DFT results

Q: What does r2SCAN shifted to the HSE06 gap give for orthorhombic Pb$_{3}$TiO$_{6}$ (space group Cmc2$_{1}$, no. 36)?
A: The static index of refraction (electronic only) is 2.36, the clamped-ion dielectric permittivity ε(∞) is 5.59, the n at 589 nm is 2.72, the zero-frequency electronic birefringence Δn(0) is 0.026, the birefringence (λ = 589 nm) is 0.496 and the threshold energy for direct absorption of 1 per micrometer is 2.15 eV.

Q: What does r2SCAN+rVV10 shifted to the HSE06 gap give for Ba5OSe4 (space group I4)?
A: The static index of refraction (electronic only) is 2.17, the clamped-ion dielectric permittivity ε(∞) is 4.69, the n at 589 nm is 2.28, the zero-frequency electronic birefringence Δn(0) is 0.009, the birefringence (λ = 589 nm) is 0.007 and the Abbe value is 12.

Q: What does r2SCAN shifted to the HSE06 gap give for monoclinic Rb$_{2}$AgBiF$_{6}$ (space group P2$_{1}$/c, no. 14)?
A: The static index of refraction (electronic only) is 1.60, the clamped-ion dielectric permittivity ε(∞) is 2.57, the n at 589 nm is 1.63, the zero-frequency electronic birefringence Δn(0) is 0.002, the birefringence (λ = 589 nm) is 0.002 and the Abbe value is 35.

Q: What does r2SCAN+rVV10 shifted to the HSE06 gap give for rhombohedral AgSbSeS (space group R3m, no. 160)?
A: The static index of refraction (electronic only) is 3.13, the clamped-ion dielectric permittivity ε(∞) is 9.81, the n at 589 nm is 4.77, the zero-frequency electronic birefringence Δn(0) is 0.446, the birefringence (λ = 589 nm) is 1.769 and the threshold energy for direct absorption of 1 per micrometer is 1.93 eV.

Q: What does r2SCAN shifted to the HSE06 gap give for tetragonal Mg$_{2}$ZnMoN$_{4}$ (space group I$\bar{4}$2m, no. 121)?
A: The static index of refraction (electronic only) is 2.40, the clamped-ion dielectric permittivity ε(∞) is 5.77, the n at 589 nm is 2.52, the zero-frequency electronic birefringence Δn(0) is 0.129, the birefringence (λ = 589 nm) is 0.165 and the Abbe value is 16.

Q: What does r2SCAN shifted to the HSE06 gap give for MgTiNi2Sb2 (space group I-42d)?
A: The static index of refraction (electronic only) is 4.45, the clamped-ion dielectric permittivity ε(∞) is 19.8, the n at 589 nm is 4.47, the zero-frequency electronic birefringence Δn(0) is 0.027, the birefringence (λ = 589 nm) is 0.691 and the threshold energy for direct absorption of 1 per micrometer is 1.08 eV.

Task: estimate the r2SCAN shifted to the HSE06 gap result for BiTi2TaO8 (space group C2/m).
Answer: static index of refraction (electronic only) 2.29, clamped-ion dielectric permittivity ε(∞) 5.26, n at 589 nm 2.39, zero-frequency electronic birefringence Δn(0) 0.188, birefringence (λ = 589 nm) 0.212 and Abbe value 19

Task: estimate the r2SCAN shifted to the HSE06 gap result for monoclinic K$_{3}$NpO$_{4}$(OH)$_{2}$·2H$_{2}$O (space group P2$_{1}$/c, no. 14).
Answer: static index of refraction (electronic only) 1.69, clamped-ion dielectric permittivity ε(∞) 2.84, n at 589 nm 1.71, zero-frequency electronic birefringence Δn(0) 0.155, birefringence (λ = 589 nm) 0.170 and Abbe value 34

Q: What does r2SCAN+rVV10 shifted to the HSE06 gap give for monoclinic PbIn$_{2}$PaBr$_{8}$ (space group P2/m, no. 10)?
A: The static index of refraction (electronic only) is 1.97, the clamped-ion dielectric permittivity ε(∞) is 3.87, the n at 589 nm is 2.03, the zero-frequency electronic birefringence Δn(0) is 0.125, the birefringence (λ = 589 nm) is 0.144 and the Abbe value is 20.

Task: estimate the r2SCAN+rVV10 shifted to the HSE06 gap result for rhombohedral MgTeO$_{3}$·6H$_{2}$O (space group R3, no. 146).
Answer: static index of refraction (electronic only) 1.61, clamped-ion dielectric permittivity ε(∞) 2.61, n at 589 nm 1.63, zero-frequency electronic birefringence Δn(0) 0.051, birefringence (λ = 589 nm) 0.056 and Abbe value 43

Task: estimate the r2SCAN shifted to the HSE06 gap + spin-orbit coupling result for rhombohedral Bi$_{2}$TeS$_{2}$ (space group R$\bar{3}$m, no. 166).
Answer: static index of refraction (electronic only) 4.55, clamped-ion dielectric permittivity ε(∞) 20.7, n at 589 nm 5.20, zero-frequency electronic birefringence Δn(0) 0.555, birefringence (λ = 589 nm) 0.188 and threshold energy for direct absorption of 1 per micrometer 0.74 eV

Q: What does r2SCAN+rVV10 shifted to the HSE06 gap give for monoclinic C$_{13}$H$_{18}$F$_{3}$NO$_{4}$ (space group P2$_{1}$, no. 4)?
A: The static index of refraction (electronic only) is 1.59, the clamped-ion dielectric permittivity ε(∞) is 2.54, the n at 589 nm is 1.61, the zero-frequency electronic birefringence Δn(0) is 0.053, the birefringence (λ = 589 nm) is 0.059 and the Abbe value is 50.

Q: What does r2SCAN shifted to the HSE06 gap give for monoclinic NaPrP$_{2}$S$_{6}$ (space group P2$_{1}$/c, no. 14)?
A: The static index of refraction (electronic only) is 2.33, the clamped-ion dielectric permittivity ε(∞) is 5.42, the n at 589 nm is 2.44, the zero-frequency electronic birefringence Δn(0) is 0.096, the birefringence (λ = 589 nm) is 0.110 and the Abbe value is 17.

Task: estimate the r2SCAN+U+rVV10 shifted to the HSE06 gap result for Fe2TcBr8 (space group C2/m).
Answer: static index of refraction (electronic only) 2.27, clamped-ion dielectric permittivity ε(∞) 5.14, n at 589 nm 2.55, zero-frequency electronic birefringence Δn(0) 0.248, birefringence (λ = 589 nm) 0.907 and threshold energy for direct absorption of 1 per micrometer 1.73 eV

Q: What does r2SCAN shifted to the HSE06 gap give for monoclinic ordered K$_{0.25}$Li$_{0.75}$CuF$_{3}$ (space group C2/m, no. 12)?
A: The static index of refraction (electronic only) is 1.55, the clamped-ion dielectric permittivity ε(∞) is 2.40, the n at 589 nm is 1.57, the zero-frequency electronic birefringence Δn(0) is 0.060, the birefringence (λ = 589 nm) is 0.072 and the Abbe value is 31.

Task: estimate the r2SCAN+rVV10 shifted to the HSE06 gap result for cubic Fr$_{2}$KTmCl$_{6}$ (space group Fm$\bar{3}$m, no. 225) (remark: 4f levels left out).
Answer: static index of refraction (electronic only) 1.67, clamped-ion dielectric permittivity ε(∞) 2.78, n at 589 nm 1.69, Abbe value 46, threshold energy for direct absorption of 1 per micrometer 6.63 eV and theoretical onset–gap separation (E$_{onset}$ − E$_{gap}$) 0.20 eV

Q: What does r2SCAN shifted to the HSE06 gap give for monoclinic RbAcPdO$_{3}$ (space group C2/m, no. 12)?
A: The static index of refraction (electronic only) is 2.13, the clamped-ion dielectric permittivity ε(∞) is 4.52, the n at 589 nm is 2.23, the zero-frequency electronic birefringence Δn(0) is 0.289, the birefringence (λ = 589 nm) is 0.403 and the threshold energy for direct absorption of 1 per micrometer is 3.10 eV.

Q: What does r2SCAN+rVV10 shifted to the HSE06 gap give for tetragonal Ba$_{3}$InSe$_{4}$Cl (space group I4/mcm, no. 140)?
A: The static index of refraction (electronic only) is 2.28, the clamped-ion dielectric permittivity ε(∞) is 5.21, the n at 589 nm is 2.40, the zero-frequency electronic birefringence Δn(0) is 0.072, the birefringence (λ = 589 nm) is 0.093 and the Abbe value is 15.

Task: estimate the r2SCAN+U+rVV10 shifted to the HSE06 gap result for rhombohedral Li$_{3}$Tl$_{3}$MnCl$_{8}$ (space group R$\bar{3}$m, no. 166).
Answer: static index of refraction (electronic only) 1.94, clamped-ion dielectric permittivity ε(∞) 3.75, n at 589 nm 1.99, zero-frequency electronic birefringence Δn(0) 0.083, birefringence (λ = 589 nm) 0.091 and Abbe value 22

Q: What does r2SCAN+rVV10 shifted to the HSE06 gap give for triclinic C$_{18}$H$_{10}$Cl$_{2}$N$_{4}$O$_{4}$ (space group P$\bar{1}$, no. 2)?
A: The static index of refraction (electronic only) is 1.81, the clamped-ion dielectric permittivity ε(∞) is 3.27, the n at 589 nm is 1.85, the zero-frequency electronic birefringence Δn(0) is 0.296, the birefringence (λ = 589 nm) is 0.335 and the Abbe value is 25.

Task: estimate the r2SCAN+rVV10 shifted to the HSE06 gap result for rhombohedral Ca$_{2}$AuP (space group R$\bar{3}$m, no. 166).
Answer: static index of refraction (electronic only) 3.22, clamped-ion dielectric permittivity ε(∞) 10.4, n at 589 nm 3.68, zero-frequency electronic birefringence Δn(0) 0.561, birefringence (λ = 589 nm) 0.048 and threshold energy for direct absorption of 1 per micrometer 0.99 eV

Q: What does r2SCAN shifted to the HSE06 gap give for cubic CaCd$_{3}$F$_{8}$ (space group Pm$\bar{3}$m, no. 221)?
A: The static index of refraction (electronic only) is 1.56, the clamped-ion dielectric permittivity ε(∞) is 2.42, the n at 589 nm is 1.57, the Abbe value is 73, the threshold energy for direct absorption of 1 per micrometer is 6.64 eV and the theoretical onset–gap separation (E$_{onset}$ − E$_{gap}$) is 0.87 eV.

Q: What does r2SCAN shifted to the HSE06 gap give for Rb2Si4O9 (space group P63/m)?
A: The static index of refraction (electronic only) is 1.62, the clamped-ion dielectric permittivity ε(∞) is 2.63, the n at 589 nm is 1.63, the zero-frequency electronic birefringence Δn(0) is 0.020, the birefringence (λ = 589 nm) is 0.021 and the Abbe value is 86.

Task: estimate the r2SCAN+rVV10 shifted to the HSE06 gap result for triclinic Ba$_{2}$LaGaTe$_{5}$ (space group P$\bar{1}$, no. 2).
Answer: static index of refraction (electronic only) 2.68, clamped-ion dielectric permittivity ε(∞) 7.20, n at 589 nm 3.07, zero-frequency electronic birefringence Δn(0) 0.049, birefringence (λ = 589 nm) 0.099 and threshold energy for direct absorption of 1 per micrometer 2.30 eV